Simulation summary

strontium sulphide (SrS) (Fm-3m), using the CaS cell parameters; HSE06@PBE; calculated bandgap energy 3.0 eV; vs measured: unstrained SrS (rock salt, Fm-3m): band gap = 4.3 eV (indirect)
AlIn3O6 (R-3); LDA; calculated bandgap energy 1.9 eV
MgZnO2 (R-3m); HSE06@PBE; calculated bandgap energy 4.8 eV; vs measured: Mg0.5Zn0.5O (alloy): band gap = 4.5 eV (film)
CdZn2Te3 (P3m1); HSE06@PBE; calculated bandgap energy 1.5 eV
In4Se3S (Cm); r2SCAN+rVV10; calculated bandgap energy 0.9 eV
Pb4As2S5Te2 (R-3m), using the Pb4Sb2S5Te2 cell parameters; HSE06; calculated bandgap energy 0.7 eV
6H-SiC (P63mc); PBE+D3(BJ); calculated bandgap energy 2.0 eV; vs measured: band gap = 3.03 eV (6H, 0 K, indirect)
InGa3As2Sb2 (Cmm2), +1% isotropic strain within the (001) plane; B3LYP; calculated bandgap energy 0.7 eV
CoPdNi2Ge4 (Pm), -3.6% isotropic strain within the (001) plane; r2SCAN+rVV10; calculated bandgap energy 0.0 eV
Cs2HgGeBr6 (P4/mmm), -1% isotropic strain within the (001) plane; LDA; calculated bandgap energy 0.0 eV
Sr2HfRuO6 (P4/mmm), at 2 GPa; SCAN; calculated bandgap energy 0.0 eV
SnGeO4 (Cmmm), [010] axis strained uniaxially by +2.4%; HSE06@PBE; calculated bandgap energy 2.7 eV